Simulation summary

compound & symmetry & case & method & remark & ¹⁷⁷Hf Fermi contact hyperfine interaction [MHz] & axial part (A∥ − A_iso)/2 of the ¹⁷⁷Hf hyperfine tensor [MHz] \\
\hline
polar orthorhombic HfO₂ & Pca2₁ & N–Al defect pair (N_O–Al_Hf), charge +3, spin 1/2, on the O site with 3 Hf at a mean 2.10 Å, about C1 symmetry, nucleus: Hf with 7 O at 2.08 to 2.28 Å, 3.01 Å from the atom with the most spin & DD-PBE0 on HSE06 geometries & the electron may be partly the host's own; the isotropic part lacks core polarization & 6.15 & 0.93 \\